* anti-CdI2-type Ta₂C: AM05 elastic Debye temperature θD 438.7 K
* Mo₃W₂Nb₄ [P3̄m1], (0001) plane strained biaxially by -0.5%: DFT-r2SCAN (remark: doubtful) average DOS within approximately ±0.2 eV of the Fermi level 0.544 states/eV per atom